We ran HSEsol on hexagonal Hf₂ZrW₃N₆ in P6̄2m and found that its calculated band gap is 0.00 eV.
We ran evGW0@r2SCAN on rhombohedral Sc₂Al₂GaN₅ in R3̄m and found that its calculated band gap is 2.69 eV.
We ran HSE12s on Ni in R-3m and found that its calculated band gap is 0.00 eV. Measurements on Ni (Fm-3m) find a band gap of 0 eV (a metal, no gap).
We ran HSEsol on Co4SiGe in Pmc21 (on the lattice of Ru4SiGe) and found that its calculated band gap is 0.00 eV.
We ran LAK on tetragonal Sr₂CrTaO₆ in P4/mbm (spin polarisation off) and found that its calculated band gap is 0.00 eV.
When tetragonal SrCu₂O₄ in I4₁/a is calculated with HSE06, the calculated band gap is 2.25 eV.
When BiSb3S3 in R-3m (-1% biaxial strain in the (0001) plane) is calculated with rVV10, the calculated band gap is 0.00 eV.
When Y2W in I4/mmm is calculated with rMS-RPBEl, the calculated band gap is 0.00 eV.
When trigonal CGeSi in P3̄m1 is calculated with HSE06, the calculated band gap is 0.00 eV.
We ran HSE06 on monoclinic Zn₆SSeTe₄ in Cm and found that its calculated band gap is 2.05 eV.
We ran BEEF-vdW on MnAu14Sn in P4/mmm and found that its calculated band gap is 0.00 eV.
When Sn7Se5Te2 in R-3m is calculated with HSE06, the calculated band gap is 0.00 eV.
When NaBa2O6Br in Fm-3m is calculated with LDA, the calculated band gap is 0.54 eV.
We ran M08-HX on Pb2BiInS5 in Cmc21 and found that its calculated band gap is 4.30 eV.
When cubic Ba₂ZrTaO₆ in Fm3̄m is calculated with PBEsol, the calculated band gap is 0.00 eV.
When trigonal Pb₅CdSe₃Te₃ in P3m1 is calculated with LDA, the calculated band gap is 0.48 eV.
We ran PBEsol+DMFT on rhombohedral Ca₂Ni₆SnC in R3̄m (+2.4% (0001) biaxial strain, out-of-plane dimension fixed) and found that its calculated band gap is 0.00 eV.
We ran r2SCAN on monoclinic Zr₃Pd₂Ni₂Bi₂As₂ in Pm (at the lattice parameters of Zr₃Pd₂Ni₂Bi₂Sb₂) and found that its calculated band gap is 0.00 eV.
When tetragonal K₂LaReN₄ in I4̄ is calculated with mBJ, the calculated band gap is 3.04 eV.
When NdS3 in Cmcm is calculated with HSE06+D3(BJ), the calculated band gap is 0.00 eV.
When orthorhombic CrRhNi₂ in F222 ((001) plane strained biaxially by +2.4%) is calculated with PBEsol (remark: doubtful: it relaxed to a cell whose proportions differ from the given one's by over 8%), the calculated band gap is 0.00 eV.
When Cu4Cd2Ge2SeSTe6 in Cm (-1.5% biaxial strain in the (001) plane) is calculated with vdW-DF-cx, the calculated band gap is 0.00 eV.
We ran r2SCAN on hexagonal UPtGe in P6̄2m and found that its calculated band gap is 0.00 eV.
When LaIrSbO6 in P312 (-4.5% biaxial strain in the (0001) plane) is calculated with vdW-DF2, the calculated band gap is 0.00 eV.
We ran HISS on Zr2TiCo3Cu6 in Fmmm and found that its calculated band gap is 0.00 eV.
We ran LDA on cubic ZrPdCuTl in F4̄3m (at the lattice parameters of ZrPdAuTl) and found that its calculated band gap is 0.00 eV.
We ran r2SCAN on bcc Ar (at p = 6 GPa) and found that its calculated band gap is 10.25 eV. In the lab, Ar (fcc, Fm-3m) at ambient pressure shows a band gap of 14.2 eV.
We ran r2SCAN+rVV10 on trigonal Mo₃S₄Te₂ in P3̄m1 and found that its calculated band gap is 0.00 eV.
When orthorhombic Mg₂TlSbN₄ in Pmn2₁ is calculated with HSE06, the calculated band gap is 1.76 eV.
We ran PBEsol on tetragonal Mo₈Ir in I4/mmm (at the lattice parameters of V₈Ir) and found that its calculated band gap is 0.00 eV.
When monoclinic Ba₂LuBiO₆ in C2/m is calculated with BEEF-vdW, the calculated band gap is 1.56 eV.
We ran SCAN0 on trigonal RaSb₂O₆ in P3̄1m ((0001) plane strained biaxially by -1.5%) and found that its calculated band gap is 5.90 eV.